* MgGeN2 in R3m: PBE B0 129 GPa